Calculated properties

## HfTaTi$_2$Si$_4$ [Pmmm], 6 GPa
optB88-vdW results
density of states within about 0.2 eV of the Fermi level: 0.524 states/eV per atom